Simulation summary

compound  space group  system  theory  remark  result
isolated slab with 6 metal-atom layers built from bulk ferroelectric Pca21 Hf0.5Zr0.5O2 in the (010) orientation  -  c as the polar axis, Hf layers alternating with Zr layers, each surface carrying 2 adsorbed H2O per 27 Å²  LDA on r2SCAN+rVV10 geometries  not checked against measurements  total energy referenced to the bulk monoclinic (P21/c) crystal and isolated H2O molecules at T = 0 K -88.3 meV per cation
wurtzite AlN  P63mc  Hf_Al–Hf_Al, charge +1, spin 1/2, about Cs symmetry, nucleus: N with 3 Al at 1.88 to 1.89 Å and 1 Hf at 2.08 Å, 2.08 Å from the atom with the most spin, mean of 2 alike  HSE06  -  spin-up minus spin-down p occupation in the atom's PAW sphere 0.015 electrons
cubic GaAs  -  Ga_As–Zn_Ga, most stable configuration of each charge state  DD-r2SCAN  -  trap level Et − Ev (−1/0) 0.33 eV; pressure derivative of the (0/-1) level position above the valence-band maximum -3 meV/GPa; linear pressure coefficient of E_CBM − ε(0/-1) 116 meV/GPa
α-quartz GeO2  P3121  S on O's site, net spin 0 μB at charge +2 and 1 μB at charge +1, in a metastable form at charge +2  r2SCAN  the same atoms are lower as another defect; the carrier changes its orbital on the way; one vibration describes it poorly; such barriers missed their lab check, and real ones can be far lower  classical activation energy for hole capture at charge +1, from the CC diagram 0.78 eV
layer of (001)-oriented m-HfO2 with an amorphous SiO2 underlayer  -  Hf atom (bonded to 5 O at 1.90 to 2.19 Å; 2.1 Å from the defect's centre; 1.7 Å into the monoclinic HfO2 from the interface) at an O vacancy (charge 0; 3.5 Å into the monoclinic HfO2 from the interface) in a stack  PBEsol ΔSCF on HSE06 geometries  atoms' shifts narrowly missed their lab check; one small model of the interface; the frozen core made Hf's shifts 21% too large in test molecules  Hf 4f core-level shift relative to the same atom in the defect-free structure -0.65 eV; contribution of initial-state effects to the hafnium 4f XPS shift compared with the same atom without the defect -0.25 eV; ΔEB^final(Hf 4f), screening term only, vs. the same atom without the defect -0.40 eV
reaction Zr(N(CH3)2)3(Cp)* + H* → Zr(N(CH3)2)2(Cp)* + HN(CH3)2* on Al-terminated D023-ZrAl3(110)  -  -  r2SCAN+rVV10//rev-vdW-DF2  the same calculation in rev-vdW-DF2 missed its lab check; the saddle is only one stage's, and another may be higher; DFT didn't follow the whole path  activation energy relative to the separately adsorbed reactants 1.14 eV
WOF4 on Si-terminated tetragonal WSi2(112) with 18.5 preadsorbed W atoms per nm²  -  surface cell area 1.24 nm²  rev-vdW-DF2  this method missed its lab check on clean surfaces; an adsorbed state may be short-lived; it may split as it lands; the layer is metastable  surface binding energy of the adsorbate, Eb (negative if bound) -5.42 eV
WC  P-6m2  Ca_W  PBEsol on r2SCAN geometries  not checked against measurements; may not be converged with the cell's size  solution energy of Ca relative to bulk Ca and bulk W 5.81 eV
IrO2  P42/mnm  rutile-type, pulled along [001] with all other stress components at zero  r2SCAN  run without spin, though a magnetic state lies lower at the highest stress  Ir-O bond length (most elongated bond of this type) under a tensile strain of 0% 1.994 angstrom; Ir-O bond length (most elongated bond of this type) under a tensile strain of 1% 2.000 angstrom; Ir-O bond length (most elongated bond of this type) under a tensile strain of 2.5% 2.011 angstrom; Ir-O bond length (most elongated bond of this type) under a tensile strain of 5% 2.032 angstrom; Ir-O bond length (most elongated bond of this type) under a tensile strain of 7.5% 2.056 angstrom; Ir-O bond length (most elongated bond of this type) under a tensile strain of 10% 2.083 angstrom
Al-site Si near the a-Al2O3/a-SiO2 interface  -  4.9 Å deep in the a-Al2O3 layer measured from interface 2, bonded to 5 O  TASK  one site in one model; includes a wider rearrangement of the stack; the same calculation in HSE06 missed its lab check  disproportionation energy U_eff for 2 D^q → D^(q+1) + D^(q−1), q = +1 5.59 eV
non-crystalline In–Ga–Zn oxide with [In]:[Ga]:[Zn] = 1:4:1  -  In atom (with a share of the trapped electrons; neighbours O at 2.19, 2.22, 2.23, 2.37 and 2.49 Å; nearest metal Zn at 2.61 Å; 3.01 Å from the defect) at interstitial H (charge -1; as a hydroxyl; nearest metals Ga at 2.2 Å, Ga at 2.7 Å, Ga at 2.7 Å, Ga at 2.8 Å and In at 3.0 Å)  r2SCAN ΔSCF  not checked against measurements; a learned potential made the glass; metals trap two of the electrons, and in HSE06 such forms are almost never as stable as charge +1; includes a lasting rearrangement of the glass; without the cell's charged background, about 0.2 eV higher per unit of positive charge  In 3d binding energy relative to the average for indium in the defect-free film -0.81 eV
clean GaAs(110)  -  reaction PH3(g) → PH2* + H* (dissociative adsorption; PH2 goes to the Al atom and H to the As atom) at two bonded surface atoms (bare Al and bare As), 1.35 nm² cell  ωB97M-V//r2SCAN+rVV10  not checked against measurements  binding energy before reaction (negative if bound) -0.95 eV; reaction energy with the separated reactants as the zero of energy, to the product -0.73 eV
ZrN  Fm-3m  O_i, lowest-energy site, O coordinated by 4 Zr and 4 N, relative to gas-phase O2  r2SCAN  not checked against measurements  solution energy without ZPE correction -0.82 eV; heat of solution with zero-point correction -0.75 eV
interstitial H in amorphous Sn-Zn-O with an Sn/Zn atomic ratio of 1/2  -  simulation cell of 154 atoms, sample ID 6  HSE06 (relaxed in HSE06)  a learned potential made the glass; the activation energy is too high, to judge by measurements on In-Ga-Zn oxides; the highest saddle's energy is only estimated  long-range migration enthalpy Em from the ground-state site, q = +1 1.31 eV
C dangling bond with three Si back-bonds and added NH2 near the SiO2 interface on the polar faces of 4H-SiC  -  d = 1.0 Å into 4H-SiC, interface 2: SiO2/C-face 4H-SiC(000-1)  r2SCAN  one site in one model; the site was built around H, so may be tight; a lower structure may be missing; its depth differs with its charge; not checked against measurements  free-radical NH2 binding energy (positive for binding), total charge 0 unchanged 2.31 eV; binding energy (positive if bound) relative to a free NH2 radical (Fermi level at the VBM of 4H-SiC) 2.60 eV; binding energy (positive if bound) relative to a free NH2 radical (Fermi level at mid-gap of 4H-SiC) 2.31 eV; binding energy (positive if bound) relative to a free NH2 radical (Fermi level at the CBM of 4H-SiC) 1.08 eV
reaction of Pt(CH2CHCH2)* with O* forming Pt* and CH2CH(CH2)O* on Pt(111)  -  -  RPBE//rev-vdW-DF2  the saddle has no imaginary mode on a rigid slab; the saddle is only one stage's, and another may be higher; the barrier may be too low, as DFT didn't follow the whole path; DFT didn't follow the whole path  activation energy relative to the separately adsorbed reactants 2.54 eV
diamond-cubic Ge  Fd-3m  C_Ge–N_Ge, at the measured lattice, charge -2, spin 1/2, about C1 symmetry, nucleus: Ge with 4 Ge at 2.46 to 2.52 Å, 5.59 Å from the atom with the most spin  r2SCAN on HSE06 geometries  probably depends on the cell's size  site spin magnetisation (Voronoi-cell integration) 0.029 electrons
amorphous In-Ga-Zn oxide (In:Ga:Zn = 3:1:2)  -  Zn atom (with a share of the trapped electrons; neighbours O at 2.05, 2.11, 2.11 and 2.33 Å; nearest metal Ga at 2.41 Å; 5.27 Å from the defect) at interstitial H (charge -1; as a hydroxyl; nearest metals Ga at 2.3 Å, In at 2.6 Å, In at 2.8 Å, In at 2.8 Å and Ga at 3.0 Å)  r2SCAN  not checked against measurements; a learned potential made the glass; it may ionize in a larger cell; metals trap two of the electrons, and in HSE06 such forms are almost never as stable as charge +1; without the cell's charged background, about 0.2 eV higher per unit of positive charge; with the core hole its sign may differ  initial-state Zn 1s binding energy relative to the average for zinc in the defect-free film 0.37 eV; Zn 1s binding energy shift in the initial-state approximation, relative to the same atom without the defect 0.22 eV
amorphous GeS2  -  one Kr atom, at one cell's lowest site, centred 2.97 Å from the nearest atom of the undisturbed glass, closest contact Kr to S 3.50 Å, at rest  r2SCAN+rVV10  a learned potential made the glass  net charge on the Kr atom by Bader partitioning -0.01 e; maximum displacement d_max of any glass atom 0.60 angstrom; host strain energy 0.13 eV
the gas-phase addition MoO2(acac)2 + N2H4 → MoO(NH2NH)(acac)2(OH)  -  acac: acetylacetonate  transition-state theory with Eckart tunneling on ωB97M-V//ωB97X-D3(BJ)  not checked against measurements; part of the path wasn't followed, so the barrier may be higher; may be far slower at low pressure  log10 of the high-pressure-limit rate constant (cm³ molecule⁻¹ s⁻¹) at 100 °C -30.5; log10 of the high-pressure-limit rate constant (cm³ molecule⁻¹ s⁻¹) at 200 °C -27.4; log10 of the high-pressure-limit rate constant (cm³ molecule⁻¹ s⁻¹) at 300 °C -25.3; log10 of the high-pressure-limit rate constant (cm³ molecule⁻¹ s⁻¹) at 400 °C -23.8
Zn2SnO4 (P4122) doped with 1.5×10^21 cm^-3 Cl on O sites (3.12% substitution)  -  ordered neutral dopants, site coordinated by 3 Zn + 1 Sn, undoped-host r2SCAN lattice, point symmetry 1, no SOC  TASK on r2SCAN geometries  not checked against measurements  band velocity at the Fermi surface normalized to the undoped band's (corrected for the dopant array's band folding) 0.98; Fermi-surface spectral weight of the unfolded band 95 %; projection of the band onto Cl atoms at the Fermi surface 2.1 %; replaced-atom character of the undoped band at the Fermi surface 1.6 %
amorphous ternary oxide containing indium and gallium in a mole ratio of 1 to 1  -  In atom (neighbours O at 2.07, 2.10, 2.12, 2.30 and 2.32 Å; nearest metal In at 3.18 Å; 1.93 Å from the defect) at an O vacancy (charge +2; the missing O was bonded to 2 In and 1 Ga; nearest metals In at 1.9 Å, In at 2.3 Å, Ga at 2.6 Å, Ga at 3.1 Å and In at 3.2 Å)  LAK on r2SCAN geometries  such values missed their lab check, which had only other elements; a learned potential made the glass  ¹¹⁵In quadrupolar coupling constant C_Q -288 MHz; asymmetry parameter η of the electric field gradient tensor 0.72
4H-SiC  P63mc  O on C's site next to interstitial F, 4H polytype, charge 0, Cs symmetry, atom: the defect's F, with 2 Si and 1 O as neighbours  r2SCAN  may depend on the cell's size and k-points  Einstein frequency along the stiffest axis (all other atoms fixed) 531 cm⁻¹; Einstein-oscillator wavenumber ν̃_E for one atom vibrating along its second-stiffest axis in an otherwise rigid lattice 424 cm⁻¹; single-atom vibrational frequency in the softest direction with all other atoms frozen 273 cm⁻¹
bare β-Ga2O3(010)  -  ordered monolayer of the alcohol C8H18O (R-OH → RO* + H*, R = octyl, H* on a surface anion)  BEEF-vdW on rev-vdW-DF2 geometries  this kind of calculation missed its lab check; at one density or more, includes a rearrangement of the surface  molecular areal density of lowest energy per molecule (candidates 1.46, 2.91 and 4.37) 1.46 molecules/nm²
non-crystalline In–Ga–Zn oxide with [In]:[Ga]:[Zn] = 1:1:4  -  O atom (bonded to 1 In and 3 Zn; 3.11 Å from the defect) at an O vacancy (charge +2; the missing O was bonded to 1 In and 2 Zn; nearest metals Zn at 1.9 Å, Zn at 2.2 Å, Zn at 2.6 Å, In at 3.0 Å and In at 3.4 Å)  LAK on r2SCAN geometries  such values missed their lab check; a learned potential made the glass  ¹⁷O quadrupole coupling constant (C_Q) -1.62 MHz
MgO  Fm-3m  B_Mg–Sc_Mg, charge state +1, Cs symmetry  RPBE at r2SCAN's lattice  -  mean B–O distance (defect B to 3 O neighbours) 1.546 angstrom
unmodified GaN (10-10) surface  -  ordered monolayer of the thiol C12H23F3S (R-SH → RS* + H*, R = 12,12,12-trifluorododecyl, H* on a surface anion), 3.04 × 10¹⁴ molecules/cm², 1 per cell  rev-vdW-DF2  not checked against measurements  energy of reaction per attached molecule starting from the unfunctionalised substrate and the gas (negative if downhill) -3.69 eV; area-normalised energy of reaction between the uncoated substrate and the vapour (negative when exothermic) -11.2 eV/nm²
the reaction Si3H8* + F* → SiH3SiH2SiH2* + HF* on Si-terminated Mo3Si(110) precovered with 14.8 F per nm²  -  1.35 nm² cell  optB88-vdW//rev-vdW-DF2  the same calculation in rev-vdW-DF2 missed its lab check on clean surfaces' barriers; the layer has a lower arrangement that the search missed; the barrier may be too high, as the path starts above the reactants' lowest state; the surface itself rearranges; the layer rearranges into a higher form than its reference, and a lower one may exist; may include a further rebuilding of the surface; it binds differently on the clean surface  ΔETS relative to the clean surface (gas-phase reference for both) 2.84 eV
clean Ag(111)  -  ordered monolayer of the amine C4H11N (R-NH2 → RNH2*, R = butyl), 4.63 × 10¹⁴ molecules/cm², 1 per cell  optB88-vdW on rev-vdW-DF2 geometries  not checked against measurements; noisy by about 0.05 eV  bare-substrate work function 4.78 eV
(2×1) Si(100) with Cl on every dimer atom, one each  -  etch step (*Si)2SiCl2 + Br(g) → (*Si)SiBrCl2 + *Si• (Br• breaking the Si-Si back bond; once the site has reacted with 1 Cl2), 1.18 nm² surface cell  rev-vdW-DF2//r2SCAN+rVV10  not checked against measurements; includes the strain of a crowded layer; the path was followed in a higher electronic state; without the halogen atom's spin-orbit coupling  reaction energy with the separated reactants as the zero of energy -1.76 eV
surface-hydroxylated m-HfO2(001) (7.6 OH_br/nm²)  -  surface Hf atom (bonded to 6 O, and to O of the adsorbate; 1.0 Å below the adsorbate-free surface's top heavy atom) beside the adsorbed product of the step O-Hf(NMe2)3* + H2O → O-Hf(NMe2)2(OH)* + HNMe2 (earlier: Hf(NMe2)4 binds at O-H and loses NMe2 as HNMe2), coverage = 0.95/nm2  PBEsol ΔSCF on r2SCAN+rVV10 geometries  its lab check passed, but had no case like this; its calibration, in a metal, may not carry over; the product may have lower forms; less sure for a transition metal in a compound  Hf 4f7/2 BE (vs. E_vac of the adsorbate-free surface, one-point calibration to experiment) 20.93 eV
hydroxylated (101) face of α-cristobalite SiO2 with 4.9 OH nm⁻² present as single silanols  -  band of the torsion of OH bonded to Hf (one mode per cell) at the reacting site before the step Hf-O-H* + SiH(NMe2)3 → Hf-O-SiH(NMe2)2* + HNMe2 (earlier: HfCl4 binds at O-H and loses Cl as HCl, then H2O replaces the grafted group's Cl with OH, releasing HCl (three times)), cell area 1.6 nm²  r2SCAN+rVV10  not checked against measurements; less sure, as it couples to atoms that were held  IIR per cell (E ⊥ surface) 24 km/mol